According to DFT (r2SCAN), intermetallic Ru₅Ni₆Co (space group Immm) has a total magnetic moment per atom of 0.78 μ_B/atom.
According to HISS, MnBaP₂Se₈ (space group P3̄) has a total magnetic moment per atom of 0.25 μ_B/atom.
According to hybrid DFT (HSE06), intermetallic Ru₃Co₄Ag (space group P1) has a total magnetic moment per atom of 1.20 μ_B/atom.
At the BLYP level, the (100) surface of FePd3 (space group I4/mmm) (5.8 Å film) shows a total magnetic moment per atom of 1.06 μ_B/atom.